Computed values

[r2SCAN on HSE06 geometries] monoclinic ZrO2, La–Nb complex (La_Zr–Nb_Zr), charge -1, spin 1/2, about C1 symmetry, nucleus: O with 1 Nb at 1.98 Å, 1 Zr at 2.01 Å and 1 La at 2.27 Å, 1.98 Å from the atom with the most spin: CQ(¹⁷O) = 2.20 MHz, net spin within the atom's Voronoi cell = 0.008 electrons
[r2SCAN on HSE06 geometries] monoclinic HfO2 (space group P21/c), Sc on Hf's site next to Ta on Hf's site, charge -1, spin 1/2, about C1 symmetry, nucleus: O with 1 Hf at 2.01 Å, 1 Ta at 2.02 Å and 1 Sc at 2.15 Å, 2.02 Å from the atom with the most spin: CQ(¹⁷O) = -1.43 MHz, net spin within the atom's Voronoi cell = 0.037 electrons
[HSE06] corundum (Al2O3), Mn on the Al site (Mn_Al), charge 0, spin 2, about C1 symmetry, nucleus: O with 3 Al at 1.87 to 2.00 Å and 1 Mn at 1.88 Å, 1.88 Å from the atom with the most spin (remark: the sign means little, as η is near 1): CQ(¹⁷O) = 2.89 MHz, quadrupolar asymmetry parameter ηQ = 0.99